Computed values

Calculations on the reaction O-H* + Ru(dmpd)2 → O-Ru(dmpd)* + Hdmpd (Ru(dmpd)2 = bis(2,4-dimethylpentadienyl)ruthenium) at a full inhibitor layer of bis(dimethylamino)dimethylsilane (bound by SiMe2(NMe2)2 + H* → SiC4H12N* + C2H7N; 2.1 per nm²), less one molecule per cell, on OH-terminated amorphous SiO₂ (4.1 OH nm⁻²) (1.45 nm² cell) with r2SCAN+rVV10 (remark: one patch of a glass that a learned potential made; the reference layer relaxed to a lower form; the slab has a lower form) yield a reacting H-C distance at the transition state of 1.50 Å, a reacting Ru-O distance at the transition state of 2.25 Å, a reacting O-H distance at the transition state of 1.15 Å, a reacting Ru-C distance at the transition state (shortest of 5) of 2.15 Å and a reacting Ru-C distance at the transition state (longest of 5) of 3.43 Å.